First-principles data

Calculations on the reaction Ru(tmm)(CO)3 → Ru(tmm)(CO)2* + CO (Ru(tmm)(CO)3 = tricarbonyl(trimethylenemethane)ruthenium) on non-crystalline InGaZnO4 with 6.9 surface OH groups per square nanometer (1.16 nm² slab cell, gas phase at 10 Pa) with transition-state theory on optB88-vdW//r²SCAN+rVV10 (remark: r2SCAN+rVV10 missed its lab check on sticking probabilities; one patch of a glass that a learned potential made; the slab has a lower form; with estimated vibrations) yield a log10 of the net rate per site in s⁻¹ at 150 °C, ignoring competing reactions of -8.0, a log10 of the net rate per site in s⁻¹ at 250 °C, ignoring competing reactions of -6.6, a log10 of the net rate per site in s⁻¹ at 350 °C, ignoring competing reactions of -5.6 and a log10 of the net rate per site in s⁻¹ at 450 °C, ignoring competing reactions of -4.9.

With optB88-vdW//r²SCAN+rVV10, we obtain for (ethylcyclopentadienyl)(pyrrolyl)ruthenium adsorbed on a full inhibitor layer of acetylacetone (enol) (bound by Hacac → C5H7O2* + ½ H2; 2.5 per nm²), less one molecule per cell, on bare (0001) face of ruthenium (1.57 nm² surface unit cell) (remark: not checked against measurements) a ΔE_ads for the molecularly adsorbed state (negative = stable) of -1.35 eV.